When In-for-As substitution near the interface of HfO₂ with In-terminated InAs(001) (5.0 Å into the InAs from interface 2, the lower cation-terminated (001) face of InAs against HfO2, at a site bonded to 4 In) is calculated with r2SCAN (remark: one site in one model; one charge is only metastable; includes a wider rearrangement of the stack; the same calculation in HSE06 missed its lab check), the E(+3/+2) − EV, with EV of InAs is -0.48 eV.